[r2SCAN] Sc-Pd-Au-Ga compound Sc4Pd2AuGa (R-3m), tin-for-gallium substitution, 1 in 4: substitution energy = 0.10 eV
[optB88-vdW] calcium aluminum oxide CaAl2O4 (P21/m): calculated max. energy gap near EF = 5.176 eV, calculated E_LUMO − E_HOMO = 5.176 eV
[HSE12s+SOC] WTa3S7Se (Cm), antimony-for-sulfur substitution (site 2 of 7), 1 in 21: D(E) averaged from about 0.4 eV below to about 0.4 eV above EF = 0.388 states/eV per atom
[r2SCAN+SOC] Mg2Si (Pnma), As substituting for Si, 1 in 16: D(E) averaged from about 0.4 eV below to about 0.4 eV above EF = 0.147 states/eV per atom
[DSH] sodium lithium yttrium fluoride NaLiY2F8 (Cmcm), neutral fluorine monovacancy (next to 1 Li, 1 Na and 2 Y), 24-atom cell: calculated max. energy gap near EF = 8.026 eV, calculated E_LUMO − E_HOMO = 3.721 eV, net magnetic moment of the simulation cell (spin only) = 1 μB, largest atomic spin magnetic moment = 0.070 μB
[optB88-vdW] gamma′-Ni3Al (Pm-3m), Li substituting for Al, 1 in 8 (remark: doubtful: the average over energy may be far from the value at the Fermi level itself, and can even change the other way): spin polarisation of the electronic states near the Fermi level = -25.61 %
[HSE06] CuCeOS (P4/nmm) (remark: doubtful): calculated bandgap = 1.49 eV
[r2SCAN+rVV10] Ti-Nb-Ru-Al compound Ti3Nb2Ru6Al (Pmm2), vanadium-for-titanium substitution (next to 8 Ru), 1 in 6 (remark: doubtful: the average over energy may be far from the value at the Fermi level itself, and can even change the other way): D(E) averaged from about 0.4 eV below to about 0.4 eV above EF = 0.619 states/eV per atom
[TM] scandium hafnium nitride Sc5Hf3N8 (R-3m), boron-for-nitrogen substitution (next to 3 Hf and 3 Sc), 1 in 16: D(E) averaged from about 0.4 eV below to about 0.4 eV above EF = 0.169 states/eV per atom
[r2SCAN+SOC] Sr2Mg5Si3 (Cmm2): D(E) averaged from about 0.4 eV below to about 0.4 eV above EF = 0.245 states/eV per atom
[r2SCAN] CoNi2InSb (P-6m2): unit-cell edge length a = 4.140 angstrom, c-axis lattice parameter = 5.147 angstrom
[HSE06] lanthanum iridium rhodium antimonide LaIrRhSb2 (P4/nmm), (100)-oriented surface, 6.8 Å film: D(E) averaged from about 0.2 eV below to about 0.2 eV above EF = 0.481 states/eV per atom